Calculated properties

According to r²SCAN shifted to the HSE06 gap, Ru3 Sb2 Zr2 [R3m, no. 160] has a static refractive index n(0) of 4.60, an ε<sub>∞</sub> of 21.1, a n at 589 nm of 5.51, a long-wavelength Δn of 0.047, a birefringence value (Δn) at λ = 589 nm of 0.016 and an E<sub>onset</sub> (direct absorption, α = 1/μm) of 1.35 eV.
According to r²SCAN+U, O24 P6 V4 Zn1 [P-1, no. 2] has an elastic shear modulus of 62.5 GPa, a modulus of elasticity of 157 GPa, a negative ratio of transverse to axial strain of 0.25, a mass per unit volume of 3.47 g/cm3, a B of 98.6 GPa and an elastic anisotropy index Aᵁ of 0.71.